DFT results

We ran PBEsol on ZrTiTa4Mo6 [C2/m, No. 12] (at 5 GPa) (remark: without LO-TO splitting) and found that its top zone-centre optical mode is 267 cm^-1.
We ran PBEsol on RbSe3Br [R3m, No. 160] (remark: without LO-TO splitting) and found that its top zone-centre optical mode is 288 cm^-1.
We ran HSE06 on Pb4CGe3 [P-4m2, No. 115] (-1.5% biaxial strain in the (001) plane) (remark: without LO-TO splitting) and found that its top zone-centre optical mode is 416 cm^-1.
When Tl3In2Cl2Br3 [Cm] (-2.4% biaxial strain in the (001) plane) is calculated with PBEsol (remark: without LO-TO splitting), the top zone-centre optical mode is 133 cm^-1.
We ran r2SCAN on HgSn2ZnTe4 [C2/m] (remark: without LO-TO splitting) and found that its top zone-centre optical mode is 132 cm^-1.
We ran PBEsol on Cs2Li2SeTe [P4mm] (remark: without LO-TO splitting) and found that its top zone-centre optical mode is 330 cm^-1.
We ran PBEsol on MgCu4Al [F-43m, No. 216] (on the lattice of MgCu4In) (remark: without LO-TO splitting) and found that its top zone-centre optical mode is 314 cm^-1.
We ran PBEsol on Sc2C3N6 [C2/m, No. 12] (remark: without LO-TO splitting) and found that its top zone-centre optical mode is 2105 cm^-1.
When GaB3Sb2As2 [Cm, No. 8] (-1% uniaxial strain along [010]) is calculated with PBEsol (remark: without LO-TO splitting), the top zone-centre optical mode is 629 cm^-1.
We ran HSE06 on ScNb2B4 [Immm, No. 71] (remark: without LO-TO splitting) and found that its top zone-centre optical mode is 746 cm^-1.
We ran HSE06 on Cs3TaS2Se2 [Fmm2, No. 42] (remark: without LO-TO splitting) and found that its top zone-centre optical mode is 437 cm^-1.
When CsCdYF6 [P312] (on the lattice of RbCdYF6) is calculated with PET-MAD-S 1.6 (machine-learned potential) (remark: without LO-TO splitting), the top zone-centre optical mode is 466 cm^-1.